Computed values

| Compound | Space group | System | Functional | Result |
|---|---|---|---|---|
| ordered Mg0.25Zn0.75SiO3 | C2 | - | DFT-PBE | effective mass of electrons 0.43 m0 |
| RuIr3O8 | Cmmm | neutral Ir vacancy (site 2 of 2), 24-atom cell | DFT-PBE | mean outward NN displacement Δr around the defect 0.140 Å; maximum host-atom displacement 0.198 Å |